Bis(ethylcyclopentadienyl)ruthenium adsorbed on a full inhibitor layer of HCOOH (bound by HCOOH → CHO2* + ½ H2; 5.6 per nm²) on clean TiN(100) surface (1.78 nm² cell, gas at 10 Pa) was studied in transition-state theory on rev-vdW-DF2//r²SCAN+rVV10 (remark: not checked against measurements; with estimated vibrations), where its log10 of the equilibrium fractional coverage by the intact molecule at 250 °C, ignoring reactions equals -8.4.
an Si_Hf + V_O complex at the (010)-plane 180° domain wall in Pca2₁ orthorhombic HfO2 (with the tetragonal pattern reversed and the polar layers in register, which is locally Pbca, charge 0, defect at (0, 0, 0) and (0.25, -0.25, 0.25) of the non-polar parent's cell, 3-fold O site, one defect per 53 Å² of wall) was studied in PBEsol on r²SCAN+rVV10 geometries (remark: not checked against measurements), where its defect-to-DW binding energy (positive means attraction) equals 0.073 eV and its absolute value of the defect energy difference between the two domains equals 0.000 eV.
Within HSE06 on r²SCAN geometries, an O atom (bonded to 4 Zn at 1.89 to 2.05 Å) in amorphous ternary oxide containing indium and zinc in a mole ratio of 1 to 3 (defect-free, quenched sample 2) (remark: such values missed their lab check; a learned potential made the glass) is found to have a NQCC C_Q for ¹⁷O of 3.45 MHz.
An O atom (of a hydroxyl; neighbours Zn at 1.95 Å (which has 4 O), Zn at 2.13 Å (4 O), In at 2.22 Å (6 O); H at 0.996 Å; 1.0 Å from the defect) at interstitial H (charge -1; as a hydroxyl; nearest metals Zn at 2.3 Å, Zn at 2.4 Å, In at 2.5 Å, Ga at 2.6 Å and Ga at 2.8 Å) in amorphous 1:1:2 indium-gallium-zinc oxide was studied in LAK on r²SCAN geometries (remark: such values missed their lab check; a learned potential made the glass; it may ionize in a larger cell; metals trap two of the electrons, and in HSE06 such forms are almost never as stable as charge +1), where its NQCC C_Q for ¹⁷O equals -4.84 MHz and its electric field gradient asymmetry parameter equals 0.45.
SiClF3 adsorbed on Si-terminated ZrSi2(021) (axes c < a < b) was studied in rev-vdW-DF2, where its adsorption-induced change in zero-point energy equals 0.02 eV, its q_Bader(ads) equals -0.06 e, its work function shift on adsorption at 1 adsorbate per 0.92 nm² equals 0.02 eV and its upper end of the adsorbate's harmonic vibrational spectrum equals 962 1/cm.
Within RPBE//r²SCAN+rVV10, the reaction GeH3* + H* → GeH2* + H2(g) (elimination from an adsorbed fragment; the group's H leaves with the other site's H) at two bonded surface atoms (Ge-GeH3 and Ge-H) on otherwise H-terminated Si(110) (1.25 nm² cell) (remark: not checked against measurements) is found to have an energy of reaction to the separated products, best of the sites examined of 1.19 eV.
PF2/t-MoSi2(112) (Si-terminated) was studied in rev-vdW-DF2, where its q_Bader(ads) equals -0.36 e, its work function shift on adsorption at 1 adsorbate per 1.24 nm² equals 0.31 eV and its upper end of the adsorbate's harmonic vibrational spectrum equals 744 1/cm.
BaMg4Ge3 (space group P4/mmm) (r2SCAN structure) was studied in HSE06 (remark: its Fermi surface is small, so slight doping could change this greatly), where its ballistic conductance per unit area across the (001) plane equals 0.0293 ×10¹⁵ S/m², its ballistic conductance per unit area across the (100) plane equals 0.0311 ×10¹⁵ S/m², its ballistic conductance per unit area across the (110) plane equals 0.0347 ×10¹⁵ S/m², its ballistic conductance per unit area across the (101) plane equals 0.0324 ×10¹⁵ S/m² and its ballistic conductance per unit area across the (111) plane equals 0.0344 ×10¹⁵ S/m².
Within rev-vdW-DF2, the reaction Ti(C6H6)2(g) + Al(C2H5)3(g) → TiAl(s) + 3/2 C6H6(g) + 9/2 C2H4(g) (remark: this method missed its lab check, putting depositions too far uphill) is found to have an electronic contribution to the reaction energy of 2.30 eV, a Gibbs reaction energy at 200 °C, all gases at 1 bar each of -0.62 eV, a Gibbs reaction energy at 300 °C, all gases at 1 bar each of -1.18 eV and a Gibbs reaction energy at 400 °C, all gases at 1 bar each of -1.74 eV.
Dichlorobis(cyclopentadienyl)hafnium adsorbed on hydroxylated m-ZrO2(-111) surface (4.5 bridging OH/nm²) (1.33 nm² cell) was studied in r²SCAN+rVV10 (remark: includes a rearrangement of the surface), where its difference in cell dipole moment, after minus before adsorption (positive if its positive end points outward) equals 0.19 e Å, its ZPE correction to E_ads equals 0.02 eV and its ΔS_ads (harmonic, 250 °C, 1 bar) equals -199 J/(mol K).
aqueous-phase Si–O bond scission by HF in the Si model cluster SiH(SiH3)2-OH (3 further explicit waters, etchant at 1 mol/L, associative path) was studied in r²SCAN-D4/SMD//B3LYP-D4 (remark: this method missed its lab check), where its G(reactant complex) − G(separated reactants) at 25 °C equals 18.5 kJ/mol, its Gibbs free energy change for forming the intermediate adduct from the separated reactants at 25 °C equals 52.7 kJ/mol and its free energy of the product complex with respect to the isolated reactants at 25 °C equals 12.7 kJ/mol.
the surface step cyclo[CH(SiH)CHCHCHCH]* → (Cp)* + SiH* on the Ru/Si-terminated CsCl-type RuSi(110) surface was studied in rev-vdW-DF2 (remark: not checked against measurements), where its ΔEr (each adsorbed species calculated separately) equals 0.53 eV.